Calculations on a Zn atom (bonded to 4 O; 2.36 Å from the defect) at interstitial H (charge -1; as H on metal; nearest metals Ga at 1.6 Å, Zn at 2.4 Å, Ga at 3.3 Å, Zn at 3.4 Å and Zn at 3.5 Å) in low-density non-crystalline InGaZnO<sub>4</sub> (mass density 4.75 g/cm³) with LAK on r²SCAN geometries (remark: such values missed their lab check; a learned potential made the glass; usually not the lowest form at this charge) yield a nuclear quadrupole coupling constant C_Q of ⁶⁷Zn of -28.0 MHz.